Calculated properties

- MoSi2 in I4/mmm, antisite disorder, long-range order parameter 0.50, where 1 is ordered and 0 random, begun with parallel moments, atoms at rest, averaged over directions: r²SCAN + Kubo-Greenwood on PBEsol geometries (remark: not checked against measurements; the true value may be far higher, owing to localization; the host has few or slow carriers, so it may be off severalfold; run without spin, though such a defect may be magnetic; the lattice partly rebuilt itself on relaxing; a cell changed shape, which a film might not allow; this functional tends to overestimate metals' moments; relaxed without spin) spin-resolved residual resistivity for spin aligned with the starting magnetization 620 uOhm cm, residual electrical resistivity of the down-spin subband alone (initial moments taken as spin up) 620 uOhm cm
- reaction Ru(dmbd)(CO)3(g) + 3 CH3OH(g) → Ru(s) + dmbd(g) + 6 HCHO(g), dmbd: 2,3-dimethylbutadiene: CCSD(T) with measured sublimation enthalpies ΔH_rxn(298 K) 4.80 eV
- a-Ga2O3, O atom (bonded to 3 Ga; 2.80 Å from the defect) at an O vacancy holding two H (charge 0; as two H on metals; the missing O was bonded to 3 Ga; nearest metals Ga at 1.9 Å, Ga at 2.2 Å, Ga at 2.6 Å, Ga at 2.7 Å and Ga at 2.9 Å): LAK on r²SCAN geometries (remark: such values missed their lab check; a learned potential made the glass) ¹⁷O QCC (C_Q) 4.52 MHz
- an In dangling bond (backed by two P and one O) with Si in place of the In near the interface of Al2O3 on In-terminated InP(001), 0.4 Å into the InP from interface 1, the upper cation-terminated (001) face of InP against Al2O3: HSE06 (remark: one site in one model; the defect moves or rebonds away from this site; this method missed its lab check) E_t − E_v (+2/+1), InP 0.83 eV
- ZrSiO4 in I41/amd, tetragonal, Al_Si-N_O associate, charge +3, spin 1/2, about C1 symmetry, nucleus: O with 1 Si at 1.63 Å and 2 Zr at 2.12 to 2.34 Å, 2.86 Å from the atom with the most spin: HSE06 smallest-magnitude principal value of the ¹⁷O hyperfine tensor -2.06 MHz, ¹⁷O principal hyperfine coupling constant (middle by magnitude) -2.09 MHz, oxygen-17 hyperfine interaction tensor eigenvalue farthest from zero -7.54 MHz, core contribution to the ¹⁷O Fermi contact term 1.19 MHz
- free-standing ZrO2 slab (parent phase: polar orthorhombic Pca21, orientation: (101), cation layers: 8), polar axis along c, 1×2 cell, F⁻ adsorption on the positive face and F-for-O substitution on the negative face, 1 of each per 74 Å² cell: r²SCAN on r²SCAN+rVV10 geometries (remark: not checked against measurements; includes the effect of the field from its faces' net charge; the bare film is only metastable) per-pair energy of placing charges on the bare film's surfaces by reaction with HF and elimination of H2O (negative means energetically favourable) -4.930 eV
- rutile SnO2, N_O-N_O associate, charge +1, spin 1/2, about C1 symmetry, nucleus: O with 3 Sn at 2.04 to 2.10 Å, 2.68 Å from the atom with the most spin: PBEsol on HSE06 geometries (remark: this charge is never the stable one) Fermi contact hyperfine coupling a_iso of ¹⁷O 2.76 MHz, ¹⁷O dipolar hyperfine coupling T (A∥ = a_iso + 2T) -8.60 MHz, nuclear quadrupole coupling constant of ¹⁷O 6.23 MHz, Voronoi spin population of the atom 0.050 electrons
- gas-phase abstraction Ni(EtCp)2 + CH3 → Ni(cyclo[C(CHCH3)CHCHCHCH])(EtCp) + CH4: r²SCAN-D4//ωB97X-D3(BJ) (remark: the same calculation in ωB97M-V missed its lab check on activation energies; spin-contaminated; part of the path wasn't followed, so the barrier may be higher) ΔH‡(298 K) relative to separated reactants on the doublet surface 5.4 kJ/mol